DFT results

Q: What does PBEsol on r2SCAN geometries give for interstitially incorporated V in amorphous Ru₃₇Ta₃₇N₂₆ (optimized from starting points in the largest free-volume pockets, avg. over sites) (remark: not checked against measurements; a learned potential made the glass)?
A: The incorporation energy with respect to bulk V is -0.35 eV.